MgCa4 (001) surface (P-42_1c), 7.7 Å slab; r2SCAN (remark: doubtful: the k-mesh, or the interpolation on it, may be too coarse); vacuum work function: 2.7 eV
BiAlPt2Zr2 (110) surface (I-42d), 11.2 Å slab; WC; vacuum work function: 3.9 eV